Computed values

formula	space group	case	method	remark	result	experiment
triclinic VCsSSe2	#2	(010) surface plane, 19.7 Å film	r2SCAN meta-GGA	-	mean distance to the nearest neighbour 2.536 Å; distance between the film's outermost nuclei 18.80 Å; shortest distance between two atoms 2.198 Å	-
Cd3Hg2Se3S2	Cm	-	r2SCAN meta-GGA	-	mean electron mass 0.05 electron masses	-
γ-Nb4N3	#139	Na substituting for Nb (Na_Nb) (5-fold site), 1 in 20	HSE06 hybrid DFT	doubtful: it includes the strain energy of another functional's geometry	substitution energy 1.77 eV	-
cubic RuZrSb	#216	Ge substituting for Sb (Ge_Sb), 1 in 8	SG4	-	density of states within about 0.4 eV of the Fermi level 1.115 states/eV per atom	-
hexagonal Ir3Ti2Zr3	#193	neutral Ir monovacancy (V_Ir), 32-atom cell	r2SCAN+SOC	-	density of states within about 0.4 eV of the Fermi level 0.968 states/eV per atom	-
monoclinic BiIn3Se	#11	-	DFT-LDA	doubtful: it includes the strain energy of another functional's geometry	energy of formation -0.14 eV per atom	-
Co2AgAl	P3m1	-	PET-OMat-S (machine-learned potential)	-	volume 13.6 Å³ per atom	-
orthorhombic GaLiK2As2	#64	(110) surface plane, 14.4 Å film	PBEsol+D3(BJ)	-	electron affinity 2.51 eV	-
rock salt CdS	#225	-	optPBE-vdW	-	calculated widest gap near the Fermi level 0.216 eV; calculated gap between filled and empty levels 0.216 eV	CdS (P63mc): band gap = 2.42 eV (bulk)
orthorhombic YLaO3	-	(001) surface plane, 8.8 Å film	GGA-PBEsol	-	ionization potential 5.18 eV	-
ZrAu3	Pmmn	(100) surface, 7.2 Å film	HSE06 hybrid DFT	-	work function 4.51 eV	-
TaNi14Ga	P4/mmm	neutral Ni vacancy (site 3 of 5), 32-atom cell	r2SCAN+rVV10	-	density of states within about 0.4 eV of the Fermi level 0.955 states/eV per atom; spin polarisation near the Fermi level -63.28 %; net spin moment of the cell 12.79 μB; largest spin moment on one atom 0.996 μB	-
TiNb2Mo3	Cmm2	(100) surface, 9.5 Å film	r2SCAN meta-GGA	-	surface energy 2.88 J/m²	-
tetragonal Al3IrFe2	#123	(110) surface plane, 4.1 Å film	mBEEF	-	work function 4.64 eV	-
orthorhombic SnCa2Se4	#55	(010) surface plane, 11.7 Å film	PBEsol+D3	-	electron affinity 4.51 eV	-
hexagonal NaSe	#194	(11-20) surface plane, 4.7 Å film	r2SCAN meta-GGA	-	ionization potential 4.17 eV	-